DFT (r2SCAN) predicts that a neutral gallium-on-phosphorus antisite (site 1 of 4) in In2Ga5P7 (space group #44) (28 atoms/cell) (remark: doubtful) has a theoretical largest gap near EF of 0.305 eV. DFT-PBE gives Zr3Ta3Al2C4 (space group #164) a density of electronic states g(E) within roughly 0.4 eV on either side of the Fermi level of 0.313 states/eV per atom. PBEsol+D3(BJ) predicts that the GeSiO4 (010) surface (space group #65) (film 15.3 angstroms in thickness) (remark: doubtful: it includes the strain energy of another functional's geometry) has an E_surf of 1.64 J/m². DFT (r2SCAN) predicts that CdHg2Zn2Te5 (space group Imm2) has an average distance between Hg and its 4 nearest neighbours of 2.836 Å. hybrid DFT (HSE06) predicts that Al4SbAs3 (space group #215) (remark: doubtful: it includes the strain energy of another functional's geometry) has a ΔE_mix vs. F-43m AlAs and F-43m AlSb of 29.85 meV atom⁻¹. DFT-PBEsol gives FeCoNi (space group #156) an E_form of 0.04 eV atom⁻¹. PBE+D3(BJ) predicts that a 2D form of WTeS (space group #12) (1L) has an E_vac − E_VBM of 4.79 eV. DFT (LDA) gives the (100) surface of NaMnSb (space group P4/nmm) (10.8 Å film) (remark: not the ground state) a total magnetic moment per atom of 1.18 Bohr magnetons per atom. In the lab, MnNi3 (Pm-3m) shows an ordered moment of 3.2 μB (for Mn, ordered alloy). LDA (VWN) predicts that Cu3Au-type MnNi3 has a density of electronic states g(E) within roughly 0.4 eV on either side of the Fermi level of 1.130 states/eV per atom, a degree of spin polarisation around EF of 16.02 % and a maximum spin magnetic moment on a single atom of 3.027 Bohr magnetons. DFT-PBEsol gives the L12 AuCu3 (111) surface (film 12.9 angstroms in thickness) an E_surf of 1.42 J/m². r2SCAN+rVV10 predicts that WMo2S3Se3 (space group #8) (remark: doubtful: it includes the strain energy of another functional's geometry) has an E_form of -0.85 eV atom⁻¹. DFT (r2SCAN) predicts that a neutral hydrogen self-interstitial in monoclinic sodium hydroxide (24 atoms/cell) has a total spin magnetic moment of the cell of 1 Bohr magnetons and a maximum spin magnetic moment on a single atom of 0.325 Bohr magnetons. Measurements on bulk ZnSe (sphalerite, F-43m) find a band gap of 2.58 eV (at Γ). HSE06@PBE predicts that the cubic zinc selenide (110) surface (film 10.0 angstroms in thickness) has a theoretical direct band gap of 2.806 eV. DFT (r2SCAN) gives the (100) surface of YRu2Si2 (space group I4/mmm) (8.3 Å film) an electron work function of 4.44 eV. DFT-PBE predicts that the CoNiB (110) surface (space group #69) (film 7.2 angstroms in thickness) has a density of electronic states g(E) within roughly 0.2 eV on either side of the Fermi level of 0.991 states/eV per atom, a degree of spin polarisation around EF of -43.96 % and a maximum spin magnetic moment on a single atom of 1.282 Bohr magnetons. DFT (r2SCAN) predicts that the Ga3AlAs2P2 (010) surface (space group #8) (film 7.9 angstroms in thickness) has a theoretical direct band gap of 1.842 eV. SevenNet-l3i5 (machine-learned potential) gives W2MoSi6 (space group #21) (remark: without LO-TO splitting) a highest-frequency Γ mode without LO–TO splitting of 350 cm-1. DFT (LDA) predicts that the (11-20) surface of MoSiC2 (space group P3m1) (7.7 Å film) (remark: doubtful: it includes the strain energy of another functional's geometry) has an E_surf of 2.29 J/m². DFT-PBE gives a film, in (100) orientation, of Ta6C5Si (approx. thickness: 10 Å, orientation: {110} (parent cubic basis), substitution: Mo for outermost Ta) a theoretical VBM–CBM gap of 0.00 eV. SevenNet-0 (machine-learned potential) gives the scheelite-type bismuth arsenate (001) surface (film 11.6 angstroms in thickness) an E_surf of 0.44 J/m². r2SCAN+rVV10 gives CdHg2S3 (space group #156) a theoretical largest gap near EF of 0.221 eV and a theoretical highest occupied to lowest unoccupied eigenvalue gap of 0.221 eV. DFT-PBEsol gives a film, in (110) orientation, of hafnium disilicide (roughly 11 Å in thickness, outermost Hf sites occupied by Ti) an electron work function of 3.42 eV. DFT (r2SCAN) gives a sulfur-for-antimony substitution in gamma-magnesium silver antimonide (1 out of 8) a substitutional energy of 0.25 eV. DFT-PBEsol predicts that a bismuth-for-calcium substitution in CaPbS2 (space group #166) (1 out of 7) has a substitutional energy of 4.50 eV.